C18H4Cl4As4S4 in P-1, no. 2, uniaxial strain ∥ [001]: +3%, transverse dimensions constant / r²SCAN+D3(BJ) / mean distance to the nearest neighbour 1.458 Å / shortest distance from C to its first shell of neighbours 1.082 Å / longest distance from C to its first shell of neighbours 1.397 Å